First-principles data

When a neutral cobalt-on-aluminum antisite defect (CoAl) (9-fold site) in tetragonal intermetallic CoAl5 [I4/mcm] (Co-rich environment, 24 atoms per supercell) is calculated with PBEsol, the E_form is 0.05 eV. When neutral interstitial nitrogen (N_i) in hexagonal Ta2Nb4CN5 [P-6m2] (relative to the pure elements, supercell of 48 atoms) is calculated with vdW-DF3-opt2 (remark: doubtful: it includes the strain energy of another functional's geometry), the E_form is 2.44 eV. When a neutral interstitial hydrogen atom (H_i) in rhombohedral zinc tin trioxide [R32] (relative to the pure elements, supercell of 40 atoms) is calculated with HSE06 (remark: doubtful: it includes the strain energy of another functional's geometry), the E_form is 1.43 eV. We ran HSE06 on the neutral carbon vacancy (Vac_C) (next to 2 Nb, 3 Ta and 1 V) in monoclinic Ta3NbV2C3 (tantalum niobium vanadium carbide) [Cm] (relative to the pure elements, supercell of 27 atoms) (remark: doubtful: it includes the strain energy of another functional's geometry) and found that its E_form is 3.02 eV. When the neutral niobium vacancy (VNb) in rhombohedral Hf2TaNbC4 (hafnium tantalum niobium carbide) [R-3m] (relative to the pure elements, supercell of 32 atoms) is calculated with PET-OMat-S (machine-learned potential), the E_form is 6.17 eV. When neutral interstitial titanium (Ti_i) in trigonal Ti6N2O [P-31m] (relative to the pure elements, supercell of 27 atoms) is calculated with HSE06 (remark: doubtful: it includes the strain energy of another functional's geometry), the E_form is 5.45 eV. When a neutral O interstitial in Hf5ZrN5 [C2/m] (44-atom cell, from the pure elements) is calculated with SevenNet-l3i5 (machine-learned potential), the E_form is -4.76 eV. When a neutral arsenic-on-nickel antisite defect (AsNi) (4-fold site) in tetragonal La2PdNi3As4 (lanthanum palladium nickel arsenide) [P-4m2] (relative to the pure elements, supercell of 30 atoms) is calculated with r2SCAN, the E_form is 0.97 eV. We ran r²SCAN+rVV10 on a neutral interstitial hydrogen atom (H_i) in triclinic MnCl2Br2 [P-1] (relative to the pure elements, supercell of 30 atoms) (remark: doubtful: it includes the strain energy of another functional's geometry) and found that its E_form is -0.68 eV. When a neutral antimony-on-selenium antisite defect (SbSe) in orthorhombic Sb2SeTe2 [Pnma] (relative to the pure elements, supercell of 40 atoms) is calculated with LDA (remark: doubtful: it includes the strain energy of another functional's geometry), the E_form is 1.27 eV. When the neutral antimony vacancy (Vac_Sb) (site 1 of 2) in monoclinic VSb2Se4 [C2/m] (relative to the pure elements, supercell of 28 atoms) is calculated with r2SCAN (remark: doubtful: it includes the strain energy of another functional's geometry), the E_form is 0.40 eV. We ran HSE06 on a neutral Ni vacancy (site 3 of 4) in Y3Ni8Ag [Cm] (36-atom cell, from the pure elements) (remark: doubtful: it includes the strain energy of another functional's geometry) and found that its E_form is 1.57 eV. When a neutral Sc vacancy in YSc2Hf3N6 [C2/m] (36-atom cell, from the pure elements) is calculated with MACE-MPA-0 (machine-learned potential), the E_form is 3.01 eV. When a neutral Mo vacancy (site 1 of 4) in TaMo3 [P4/mmm] (32-atom cell, Ta-rich) is calculated with r2SCAN, the E_form is 3.47 eV. When a neutral tellurium-on-cadmium antisite defect (TeCd) (next to 2 Se and 2 Te) in orthorhombic Cd3Zn2Se4Te [Imm2] (relative to the pure elements, supercell of 30 atoms) is calculated with HSE06 (remark: doubtful: it includes the strain energy of another functional's geometry), the E_form is 2.94 eV. We ran r2SCAN on a neutral Sb-on-Se antisite in CuSbSe [Pnma] (24-atom cell, from the pure elements) and found that its E_form is 0.96 eV. When a neutral S vacancy (site 2 of 2) in MgHgS2 [Pmc21] (32-atom cell, from the pure elements) is calculated with r2SCAN, the E_form is 2.37 eV. When a neutral P vacancy in NbRhP [Pnma] (24-atom cell, from the pure elements) is calculated with MACE-MPA-0 (machine-learned potential), the E_form is 2.93 eV. We ran BLYP on the neutral selenium vacancy (VSe) in hexagonal CdZn2S2Se [P63mc] (relative to the pure elements, supercell of 48 atoms) (remark: doubtful: it includes the strain energy of another functional's geometry) and found that its E_form is 2.57 eV. When the neutral arsenic vacancy (VAs) (next to 4 In) in orthorhombic In3Ga5P5As3 [Pmm2] (relative to the pure elements, supercell of 32 atoms) is calculated with r²SCAN+D3(BJ) (remark: doubtful), the E_form is 2.38 eV. We ran HSE06 on the neutral zirconium vacancy (VZr) in hexagonal intermetallic HfZrPd4In2 [P-6m2] (relative to the pure elements, supercell of 32 atoms) (remark: doubtful: it includes the strain energy of another functional's geometry) and found that its E_form is 3.37 eV. We ran r2SCAN on a neutral W vacancy in VWIr2 [P4/mmm] (32-atom cell, from the pure elements) and found that its E_form is 2.69 eV. We ran LDA on a neutral In vacancy (site 3 of 4) in In2AlPAs2 [P3m1] (48-atom cell, from the pure elements) (remark: doubtful: it includes the strain energy of another functional's geometry) and found that its E_form is 3.21 eV. We ran r2SCAN on a neutral N vacancy (site 3 of 6) in ScIn3Ga2N6 [P3m1] (36-atom cell, from the pure elements) and found that its E_form is 2.04 eV. When the neutral tantalum vacancy (VTa) (17-fold site) in hexagonal Ta5BGe3 [P63/mcm] (relative to the pure elements, supercell of 36 atoms) is calculated with HSE06 (remark: doubtful: it includes the strain energy of another functional's geometry), the E_form is 2.33 eV. We ran HSE06 on the neutral indium vacancy (VIn) (site 1 of 2) in rhombohedral NaScIn2Cl6 (sodium scandium indium chloride) [R3] (relative to the pure elements, supercell of 30 atoms) (remark: doubtful: it includes the strain energy of another functional's geometry) and found that its E_form is 1.56 eV. We ran r2SCAN on the neutral iridium vacancy (VIr) in cubic intermetallic LiTaIrAl [F-43m] (relative to the pure elements, supercell of 32 atoms) and found that its E_form is 6.56 eV. When the neutral strontium vacancy (VSr) (site 3 of 3) in hexagonal intermetallic Sr7Au3 [P63mc] (Sr-rich environment, 40 atoms per supercell) is calculated with r²SCAN+SOC (remark: doubtful: it includes the strain energy of another functional's geometry), the E_form is 1.20 eV. We ran MACE-MPA-0 (machine-learned potential) on a neutral interstitial boron atom (B_i) in orthorhombic Ni5Si (nickel silicide) [Pmmn] (Ni-rich environment, 24 atoms per supercell) and found that its E_form is 0.43 eV. When the neutral platinum vacancy (VPt) in tetragonal Zr2PtGe2 (zirconium platinum germanide) [P4/mbm] (relative to the pure elements, supercell of 30 atoms) is calculated with PBEsol, the E_form is 2.54 eV. We ran HSE06 on the neutral arsenic vacancy (VAs) (site 1 of 2) in trigonal Ga3N2As [P3m1] (relative to the pure elements, supercell of 36 atoms) (remark: doubtful: it includes the strain energy of another functional's geometry) and found that its E_form is -1.80 eV. We ran PBEsol on the neutral palladium vacancy (VPd) (site 4 of 4) in tetragonal intermetallic Ca2MnPd9 [P4/mmm] (relative to the pure elements, supercell of 24 atoms) and found that its E_form is 1.26 eV.